Simulation summary

| compound | system | method | min. Mg-Mo interatomic distance, d_min [Å] | Bader charge of the Mg solute [e] | normal expansion relative to the clean grain boundary [Å] |
|---|---|---|---|---|---|
| Mg at the Σ9 (221)[11̄0] symmetric tilt boundary in body-centred cubic Mo | substitutional at Mo site, 3.36 solute atoms/nm² | r2SCAN | 2.81 | 1.56 | 0.09 |